Computed values

[r2SCAN] HfC₂N₄ [Pbcn, no. 60]: Hf RMS displacement per axis at 298 K = 0.081 Å, C RMS displacement per axis at 298 K = 0.106 Å, N RMS displacement per axis at 298 K = 0.122 Å
[r2SCAN] SnRuMnTa [F4̄3m, no. 216]: Ta RMS displacement per axis at 298 K = 0.053 Å, Mn RMS displacement per axis at 298 K = 0.057 Å, Ru RMS displacement per axis at 298 K = 0.053 Å, Sn RMS displacement per axis at 298 K = 0.055 Å
[r2SCAN] Ge₂O₃F₂ [P1̄, no. 2]: Ge RMS displacement per axis at 298 K = 0.057 Å, O RMS displacement per axis at 298 K = 0.067 Å, F RMS displacement per axis at 298 K = 0.077 Å
[r²SCAN+rVV10] MoCrS₄ [P6̄m2, no. 187]: Cr RMS displacement per axis at 298 K = 0.080 Å, Mo RMS displacement per axis at 298 K = 0.068 Å, S RMS displacement per axis at 298 K = 0.083 Å
[r2SCAN] ZnSm₂BaO₅ [Pnma, no. 62]: Ba RMS displacement per axis at 298 K = 0.095 Å, Sm RMS displacement per axis at 298 K = 0.064 Å, Zn RMS displacement per axis at 298 K = 0.075 Å, O RMS displacement per axis at 298 K = 0.091 Å
[r2SCAN] Pb₃Li₁₄Cs₂O₁₄ [Immm, no. 71]: Cs RMS displacement per axis at 298 K = 0.113 Å, Li RMS displacement per axis at 298 K = 0.110 Å, Pb RMS displacement per axis at 298 K = 0.065 Å, O RMS displacement per axis at 298 K = 0.086 Å
[r2SCAN] samsonite (MnAg₄Sb₂S₆): Ag RMS displacement per axis at 298 K = 0.178 Å, Mn RMS displacement per axis at 298 K = 0.123 Å, Sb RMS displacement per axis at 298 K = 0.111 Å, S RMS displacement per axis at 298 K = 0.115 Å
[r2SCAN] lithium niobite (NbLiO₂): Li RMS displacement per axis at 298 K = 0.113 Å, Nb RMS displacement per axis at 298 K = 0.046 Å, O RMS displacement per axis at 298 K = 0.063 Å